Al2B4NAs5 (space group Cm, No. 8) / r2SCAN / energy of formation -0.11 eV per atom